First-principles data

Ga2CaP2 (space group P63/mmc, No. 194) by HSE06 hybrid DFT → theoretical least direct gap 1.58 eV, theoretical band gap with spin-orbit coupling 0.76 eV
Sc2Fe3Si (space group R-3m) by r2SCAN meta-GGA → field gradient Vzz (Sc) -1.20 ×10²¹ V/m², field gradient's asymmetry (Sc) 0.00, quadrupole coupling size (Sc) 6.37 MHz, highest NQR line (Sc) 1.36 MHz, field gradient Vzz (Fe) -5.73 ×10²¹ V/m², field gradient's asymmetry (Fe) 0.22
V2RuPaO8 (space group Cmmm, No. 65) by r2SCAN+U → electron effective mass 8.10 m_e
PtPdTi2 (space group P4/mmm, No. 123) by r2SCAN meta-GGA → mean Bader charge (Ti) 1.34 e, mean Bader charge (Pd) -1.06 e, mean Bader charge (Pt) -1.63 e